DFT results

Compound, System, Theory, Remark, Maximum Gibbs energy rise from the reactants or any minimum to a later transition state at 25 °C [kJ/mol]
"splitting of the Zn(OH)(H2O)2-OZn(OH)(H2O)2 cluster at its Zn-O linkage by HF2⁻ in aqueous medium (model for IGZO, ITO and other In, Ga, Zn or Sn oxides)", "3 further explicit waters, etchant at 1 mol/L, a path on which the metal first binds the new group", r2SCAN-D4/SMD//B3LYP-D4, "this method missed its lab check; the metal has fewer neighbors than in many solids, so may react far more easily than its film; the metal may hold too few waters; ωB97M-V's barriers on metals are below measured ones; forms with a further bridge, which can be much lower, were left out", 44.3